DFT results

Formula; Symmetry; System; Theory; Remark; Result
FeIrPt6; I4/mmm; (100) surface, 5.8 Å film; HSE06; doubtful: it includes the strain energy of another functional's geometry; surface energy per unit area 2.37 J/m2
RhPt2Zn4; I4/mmm, no. 139; aluminum substitutional on zinc, with 12.5% aluminum; r2SCAN; -; density of states within about 0.4 eV of the Fermi energy 0.268 states/eV per atom
MnTiO3; Pnma, no. 62; (0 0 1)-oriented surface, 10.2 Å thick film; PBEsol+U; not the ground state; magnetic moment 1.00 Bohr magnetons per atom
Cd2GeAs4; Pnma, no. 62; vanadium substitutional on cadmium, on 1 of 8 sublattice sites; r2SCANh; doubtful: the k-points may have missed a band edge, or a crossing of bands; "computed largest energy gap near the Fermi level 1.027 eV; computed gap between the highest occupied and lowest unoccupied levels 1.027 eV"
SrNi2Ga2; -; (001) film, about 9 Å thick (on the ordered crystal's own axes), with Pt for the outermost Ni; PBEsol; -; "nearest-neighbor distance averaged over all atoms 2.483 Å; z_max − z_min of the atomic positions 8.727 Å; dNN between a substituted site and the rest of the film 2.412 Å"
Mg3Ag3Zn2; Immm, no. 71; (0 1 0)-oriented surface, 11.2 Å thick film; r2SCAN; doubtful; density of states within about 0.2 eV of the Fermi energy 0.252 states/eV per atom
D1a WNi4; -; (1 0 1)-oriented surface, 6.0 Å thick film; PBEsol; -; density of states within about 0.2 eV of the Fermi energy 1.217 states/eV per atom
La3SbO3; P-1; Ge substituting for Sb, 1 in 4; LDA; doubtful; "total spin magnetic moment of the cell 0.011 μ_B; highest spin moment of any atom 0.003 μ_B"
La3Bi2Se; P-3m1; (10-10) surface, 7.8 Å film; HSE06; -; workfunction 2.86 eV
HfTa2Cr8Al; P3m1, no. 156; niobium substitutional on tantalum (next to 12 Cr, 3 Hf and 1 Ta), on 1 of 6 sublattice sites; HSE06; -; density of states within about 0.4 eV of the Fermi energy 0.480 states/eV per atom
KNa2P; Fm-3m, no. 225; (1 1 0)-oriented surface, 10.1 Å thick film; HSE12s; -; E_vac − E_VBM 2.76 eV
TaW7; Pm-3, no. 200; -; vdW-DF-cx; -; density of states within about 0.4 eV of the Fermi energy 0.558 states/eV per atom